Computed values

Calculations on Zr2Si in I4/mcm ((100) top surface, current along [001], single crystal with fully diffuse surfaces) with r2SCAN + a Boltzmann size-effect model (remark: not checked against measurements; its bulk resistivity comes from a calculation that missed its lab check) yield a square-wire resistivity at 295 K and 5 nm linewidth of 23.8 μΩ-cm, a square-wire resistivity at 295 K and 10 nm linewidth of 17.9 μΩ-cm and a square-wire resistivity at 295 K and 20 nm linewidth of 14.7 μΩ-cm.
With r2SCAN, we obtain for a Zn atom (bonded to 5 O; to 4 O without the defect; 2.92 Å from the defect) at interstitial H (charge +1; as a hydroxyl; nearest metals Zn at 2.5 Å, Zn at 2.6 Å, Zn at 2.6 Å, Zn at 2.9 Å and Zn at 3.0 Å) in amorphous indium gallium zinc oxide with an atomic ratio of In:Ga:Zn = 1:1:2 (remark: such values missed their lab check; a learned potential made the glass; includes a lasting rearrangement of the glass) a QCC C_Q for Zn-67 of -19.1 MHz and an asymmetry ηQ of the quadrupole coupling tensor of 0.67.
With r2SCAN+rVV10, we obtain for the etch step (*O)3SiF + HCl(g) + NH3(g) → (*O)2SiClF + *OH + NH3(g) (HCl breaking the Si-O back bond, with NH3 as the proton's relay) on noncrystalline SiO2 surface with 4.1 OH per 100 Å² (cleavage of the 1.63 Å bond of the Si initially coordinated by F at 1.58 Å and O at 1.60, 1.61 and 1.63 Å, cell area 1.45 nm²) (remark: one patch of a glass that a learned potential made; one site of one small amorphous model; the reference surface relaxed to a lower form; the saddle covers only a later part of the step; the surface is metastable, as it has a lower form) a lower limit on the imaginary-mode frequency νi at the saddle point of 355 1/cm.
Calculations on the ionizing electron–IrH(CO)3 collision in the gas phase that yields the IrH(CO)2 cation, a neutral CO fragment and 2 free electrons with ωB97M-V//ωB97X-D3(BJ) (remark: not checked against measurements) yield a thermochemical threshold at 0 K of 9.86 eV.
Calculations on the abstraction saddle point of the gas-phase reaction MoBr4 + CH3 → MoBr3 + CH3Br (quartet path) with ωB97X-D3(BJ) yield a distance between the Mo and Br atoms of the bond being broken of 2.45 angstrom, a Mayer bond order of the breaking Mo–Br bond of 0.95, a C-Br distance (forming bond) of 2.38 angstrom and a Mayer bond order of the forming C-Br bond of 0.41.
Calculations on a-HfO2 (initially 6.7 OH/nm²) with 0.8 OH/nm² replaced by Br (A = 1.20 nm² per surface cell) with r2SCAN+rVV10 (remark: one patch of a glass that a learned potential made) yield a number of severed backbonds in the slab cell of 0.0.
With DLPNO-CCSD(T)/CBS//B3LYP-D4 plus ωB97M-V/SMD solvation with no outer waters, we obtain for the aqueous equilibrium [Ga(H2O)6]³⁺ + C3H4N2 ⇌ [Ga(C3H4N2)(H2O)5]³⁺ + H2O (ligand, in any protonation state: pyrazole) (remark: the same calculation in ωB97M-V/SMD missed its lab check; the method's mean absolute error on like measurements is 9.5 log units) a common logarithm of the equilibrium binding constant at 25 °C of 3.5.
Calculations on gaseous IrHF (name: fluorohydridoiridium) with binary-encounter-Bethe (BEB) theory on Hartree-Fock orbitals with an ωB97M-V threshold (remark: not checked against measurements; Hartree-Fock's electronic state may differ from DFT's; a ground state's spin is unsure) yield a kiz (Maxwellian, Te = 2 eV) of 2.2e-16 m³/s, a kiz (Maxwellian, Te = 3 eV) of 1.7e-15 m³/s, a kiz (Maxwellian, Te = 5 eV) of 1.1e-14 m³/s and a kiz (Maxwellian, Te = 10 eV) of 5.3e-14 m³/s.
Calculations on the gas-phase dissociative electron attachment e⁻ + Ti(NMe2)(OH)2 → Ti(NMe2)(OH)⁻ + OH with B2GP-PLYP-D3(BJ)//ωB97X-D3(BJ) (remark: not checked against measurements; spin-contaminated) yield a thermochemical threshold at 0 K of 5.07 eV.
Calculations on the gas-phase dissociative electron attachment e⁻ + AlMe2(SiH3) → AlMe(SiH3)⁻ + CH3 with CCSD(T)//ωB97X-D3(BJ) (remark: not checked against measurements) yield a thermochemical threshold at 0 K of 2.03 eV.
With B2GP-PLYP-D3(BJ)//ωB97X-D3(BJ), we obtain for the gas-phase dissociation TaCl4(NEtMe) → TaCl4 + NEtMe (remark: not checked against measurements) a bond dissociation energy (BDE) at 0 K of 3.50 eV.
Calculations on intermetallic Lu2Pt in Pnma, orthorhombic (structure optimized with r2SCAN, axes chosen so that c > a > b) with r2SCAN + Boltzmann transport with a constant mean free path (remark: this method missed its lab check; the bands' parts of the mean Hall coefficient nearly cancel, so unequal scattering could change even its sign; so anisotropic that a polycrystal's value can lie far from the mean) yield an effective carrier density derived from the magnitude of the averaged Hall coefficient at 295 K of 10.8 ×10²² cm⁻³ and a Hall mobility μH at 295 K per nanometer of mean free path of 0.260 cm² V⁻¹ s⁻¹.
With scalar-relativistic ωB97M-V, we obtain for a pair of neutral Co and Ir atoms in vacuum (lowest electronic state found, relative to the separated-atom limit) (remark: not checked against measurements; lacks spin-orbit coupling, which matters here) an interaction potential at an internuclear distance of 1 Å of 140.6 eV, an interaction potential at an internuclear distance of 1.1 Å of 83.90 eV, an interaction potential at an internuclear distance of 1.2 Å of 50.05 eV, an interaction potential at an internuclear distance of 1.3 Å of 29.76 eV, an interaction potential at an internuclear distance of 1.4 Å of 17.54 eV and an interaction potential at an internuclear distance of 1.5 Å of 9.911 eV.
Calculations on the dissociation of TaCl⁺ in vacuum into a neutral tantalum atom and a singly charged chlorine cation with ωB97M-V//ωB97X-D3(BJ) (remark: not checked against measurements; includes a large, rough spin-orbit shift; an atom's spin-orbit lowering may be too small) yield a reaction energy for dissociation at 0 K of 9.66 eV.
With HSE06, we obtain for Mg on Al's site in wurtzite AlN in P63mc (charge -1) an on-site force constant of Mg along the softest direction of 13.0 eV/Å², a middle eigenvalue of the on-site force-constant matrix of Mg of 15.5 eV/Å² and a Mg self-force constant along the stiffest principal axis of 15.5 eV/Å².
Calculations on a W atom occupying an Al lattice site in zinc-blende aluminum arsenide with DD-RSH-CAM yield a most positive stable charge of 1 e and a q_min (lowest stable charge state) of -1 e.
With RPBE//rev-vdW-DF2, we obtain for an adlayer of CH3C on Ir(111) (1.03 nm² cell) a mean reaction energy per adsorbate for forming the adlayer from CH4(g) and H2(g), at 7.8 nm⁻² of 1.76 eV and a mean reaction energy per adsorbate for forming the adlayer from CH4(g) and H2(g), at 9.7 nm⁻² of 2.21 eV.
With r2SCAN with semicore states, we obtain for an O atom (bonded to 3 In and 1 Zn at 2.08 to 2.29 Å) in amorphous indium gallium zinc oxide with an atomic ratio of In:Ga:Zn = 4:1:1 (pristine, quenched model 3) (remark: such values missed their lab check; a learned potential made the glass) a ¹⁷O quadrupole coupling C_Q (eQV_zz/h) of 3.04 MHz.
With PBEsol, we obtain for HfO2 (polar orthorhombic Pca2₁) doped with Bi on 12.5% of the cation sublattice and charge-balanced by vacancies on 3.12% of O sites (no applied stress, one quasirandom Hf28Bi4O62 supercell, single-domain homogeneous reversal by way of the T phase (P4_2/nmc)) (remark: not checked against measurements) a polarisation switching barrier of 62.9 meV per formula unit, an energy offset of the reversed-polarization state from the starting state, without dopant migration of 30.1 meV per formula unit and a switched charge density along c divided by two (Ps) of 41.1 μC cm⁻².
Calculations on free-standing 2H-WTe2 monolayer with C at the Te site with HSE06 (remark: a lower bound, as the guest's own compounds aren't counted; not checked against measurements) yield a zero-charge formation energy under tungsten-rich conditions, with carbon from graphite of 2.21 eV and a zero-charge formation energy under tellurium-rich conditions, with carbon from graphite of 2.40 eV.
Calculations on Si–C bond cleavage by HF in the low-k organosilicate cluster model Si(OSiH3)(OH)2-CH3 in aqueous solution (extra explicit waters: 3, etchant: 1 M, mechanism: associative) with r2SCAN-D4/SMD//B3LYP-D4 (remark: this method missed its lab check) yield an overall free-energy barrier ΔG‡ (25 °C, largest climb from the reactants or any earlier minimum) of 146.2 kJ mol⁻¹ and a log10 of the Eyring rate constant per bond (s⁻¹) at 25 °C and 1 M etchant of -12.8.
With B2GP-PLYP-D3(BJ)//ωB97X-D3(BJ), we obtain for gaseous RhCp(PH3) (name: (cyclopentadienyl)(phosphine)rhodium) (remark: not checked against measurements) a vertical detachment energy (VDE) of the anion of 1.51 eV.
With RPBE//rev-vdW-DF2, we obtain for *CH3C(CH2)C(CH2)CH2 → *CH3C(CH)C(CH2)CH2 + *H over Ru(10-15) an Ea from the adsorbed reactant of 0.72 eV.
With ωB97X-D3(BJ), we obtain for gaseous SiMe2(OSiH3)⁻ (singlet, anion of: dimethyl(siloxo)silicon) a Si–C distance (center to ligand) of 1.937 angstrom, a Si–O distance (center to ligand) of 1.778 angstrom, a C-Si-C angle (at the central atom) of 97 degrees, a smallest C-Si-O angle (at the central atom) of 97 degrees and a largest C-Si-O angle (at the central atom) of 98 degrees.
Calculations on a Si dangling bond (backed by one Ge, one O and one Si) near the interface of HfO2/SiO2 on Si0.75Ge0.25(001) strained to Si (0.6 Å into the Si0.75Ge0.25 from interface 1, the upper (001) face of Si0.75Ge0.25 against SiO2, total charge 0, reaction: Si-H + NH3 → Si-NH2 + H2) with r2SCAN+rVV10 + transition-state theory with a kT/h prefactor (remark: one path at one site in one model; an end point may not be fully relaxed; the products have a lower arrangement; not checked against measurements) yield a log10 of the backward rate constant in s⁻¹, including ZPE correction, at 125 °C of 0.7 and a log10 of the backward rate constant in s⁻¹, including ZPE correction, at 400 °C of 5.9.
With a collision-limit estimate on PBE0-D3(BJ), we obtain for the gas-phase reaction Hf(OMe)4(PMe3) → Hf(OMe)4 + PMe3 (remark: not checked against measurements) an upper limit of log10 k∞ (k∞ in s⁻¹) at 200 °C of 11.7 and an upper limit of log10 k∞ (k∞ in s⁻¹) at 300 °C of 12.7.
With r2SCAN, we obtain for W at an interstitial site in wurtzite gallium nitride (total magnetic moment 1 μB for q = +5 and 0 μB for q = +4) (remark: an unsure charge correction; one charge would lose its carrier to a band; such values missed their lab check) a spectral width of the emission at T = 0 K (e⁻ capture, initial q = +5) of 0.41 eV.
Calculations on Al(CH2CHCH2)I2/NiAl(110) with mixed Al/Ni termination with RPBE//rev-vdW-DF2 (remark: the same calculation in rev-vdW-DF2 missed its lab check on binding energies; a bond is so stretched that an adsorbate may be little more than its pieces; some starts fell apart, so it may be short-lived) yield a harmonic Gibbs free energy of adsorption at 10 Pa and 200 °C of 0.65 eV, a harmonic Gibbs free energy of adsorption at 10 Pa and 300 °C of 0.93 eV and a harmonic Gibbs free energy of adsorption at 10 Pa and 400 °C of 1.22 eV.
With PBEsol, we obtain for Rh(111) with Ru in a quarter of its top layer (remark: the added element's arrangement is assumed) a d-band centroid of outermost-layer Rh measured from the Fermi level of -1.92 eV and a d-band centroid of outermost-layer Ru measured from the Fermi level of -1.51 eV.
With r2SCAN, we obtain for an O atom (neighbours Ga at 1.85 Å (which has 4 O), Ga at 1.90 Å (4 O), Ga at 1.96 Å (5 O); 2.46 Å from the defect) at an O vacancy holding two H (charge +1; as two H on metals; the missing O was bonded to 1 In and 3 Ga; nearest metals Ga at 2.1 Å, Ga at 2.3 Å, In at 2.3 Å, Ga at 2.9 Å and In at 3.6 Å) in amorphous In-Ga oxide (In:Ga = 1:5) (remark: a learned potential made the glass; the structure isn't a minimum in HSE06; this form is never the stable one in HSE06) a Ns↑ − Ns↓ in the atom's PAW sphere of 0.003 electrons and a p-orbital spin population in the atom's PAW sphere of 0.069 electrons.
Calculations on titanium-doped HfO2, monoclinic P21/c polymorph, 6.25% cation-site doping (coherent with the (111) plane of the polar phase at 0% biaxial strain, in its own most stable orientation, one SQS supercell (Hf30Ti2O64)) with r2SCAN+rVV10 (remark: not checked against measurements; the monoclinic phase is strongly distorted) yield a shortest cell edge in the pseudocubic setting of 5.030 angstrom, a middle pseudocubic lattice parameter of 5.145 angstrom and a pseudocubic long-axis length of 5.378 angstrom.
Calculations on an O atom (bonded to 3 Zn at 1.90 to 1.92 Å) in amorphous indium gallium zinc oxide with an atomic ratio of In:Ga:Zn = 2:1:2 (pristine, quenched model 2) with r2SCAN with semicore states (remark: such values missed their lab check; a learned potential made the glass) yield a ¹⁷O quadrupole coupling C_Q (eQV_zz/h) of 3.20 MHz.